tritin tetroxide (Sn₃O₄) (space group P2₁/c, monoclinic); r²SCAN; E_form -1.6 eV per atom
chalcopyrite BeGeP₂; r2SCAN+rVV10; E_form -0.3 eV per atom